When Mg<sub>3</sub>ZnO<sub>4</sub> (110) in P4/mmm, tetragonal (10.7 Å film) is calculated with DFT (PBE), the mean nearest-neighbor separation is 2.117 Å, the z<sub>max</sub> − z<sub>min</sub> of the slab's atomic positions is 8.733 Å and the closest atom–atom distance is 2.093 Å.
When the (010) surface of Sb4S3Te3 in C2/m (8.2 Å film) is calculated with DFT (PBE), the mean nearest-neighbor separation is 2.588 Å, the z<sub>max</sub> − z<sub>min</sub> of the slab's atomic positions is 9.171 Å and the closest atom–atom distance is 2.434 Å.
When PdAg<sub>2</sub> (100) in C2/m, monoclinic (4.2 Å film) is calculated with DFT (PBEsol), the mean nearest-neighbor separation is 2.711 Å, the z<sub>max</sub> − z<sub>min</sub> of the slab's atomic positions is 2.849 Å and the closest atom–atom distance is 2.693 Å.
We ran DFT (PBEsol) on rutile tin(IV) oxide (001) (9.6 Å film) and found that its mean nearest-neighbor separation is 2.008 Å, its z<sub>max</sub> − z<sub>min</sub> of the slab's atomic positions is 8.292 Å and its closest atom–atom distance is 1.970 Å.
We ran DFT (PBEsol) on the (100) surface of Ta2CN in Imm2 (4.5 Å film) and found that its mean nearest-neighbor separation is 2.082 Å, its z<sub>max</sub> − z<sub>min</sub> of the slab's atomic positions is 2.802 Å and its closest atom–atom distance is 2.011 Å.
When the (110) surface of rock-salt TlBr in Fm-3m (18.6 Å film) is calculated with DFT (PBEsol), the mean nearest-neighbor separation is 3.160 Å, the z<sub>max</sub> − z<sub>min</sub> of the slab's atomic positions is 16.21 Å and the closest atom–atom distance is 3.108 Å.
We ran DFT (PBEsol) on thortveitite-type lutetium disilicate (110) (5.3 Å film) and found that its mean nearest-neighbor separation is 1.726 Å, its z<sub>max</sub> − z<sub>min</sub> of the slab's atomic positions is 4.100 Å and its closest atom–atom distance is 1.620 Å.
When O3-sodium cobalt oxide (11-20) (7.3 Å film) is calculated with DFT (PBE), the mean nearest-neighbor separation is 1.996 Å, the z<sub>max</sub> − z<sub>min</sub> of the slab's atomic positions is 6.522 Å and the closest atom–atom distance is 1.842 Å.